Calculated properties

[PBEsol] Cr₂HF (space group P4̄m2, no. 115), at 3 GPa (remark: not the ground state): magnetic moment = 1.02 μB/atom